When neutral interstitial oxygen in orthorhombic MgZr₃N (space group Pmmm) (vs. pure elements, 30 atoms/cell) is calculated with r2SCAN+D3(BJ)-ATM, the defect formation enthalpy ΔHf is -5.17 eV. We ran GFN1-xTB (tight binding) on a tin-on-carbon substitution in tetragonal Ge₆Si₃C (space group I4̄m2) (1 of 5 replaced) and found that its N(E) within ~0.4 eV of EF is 0.096 states/eV per atom. When orthorhombic Ag₇AuAl₆ (space group Amm2) is calculated with PBEsol (remark: doubtful: the cell and its end members may not have kept one structure), the mixing enthalpy with respect to I4/mmm Au₄Al₃ and I4/mmm Ag₄Al₃ is 0.631 meV per atom. When a neutral phosphorus-on-indium antisite defect (4-fold site) in trigonal In₂Al₂N₃P (space group P3m1) (32-atom host supercell) is calculated with OFR2, the N(E) within ~0.4 eV of EF is 0.077 states/eV per atom.